Calculated properties

- Rb2Na2SI2 in I4/mmm: r2SCAN+rVV10 energy above hull 76 meV/atom, cohesive energy 2.86 eV/atom, density 3.18 g/cm³, formation energy with spin-orbit coupling -1.438 eV/atom
- Na$_{2}$PaBr$_{6}$ in P-31c: r2SCAN+rVV10 energy above hull 0.0 meV/atom, cohesive energy 3.75 eV/atom, density 4.35 g/cm³, formation energy with spin-orbit coupling -1.744 eV/atom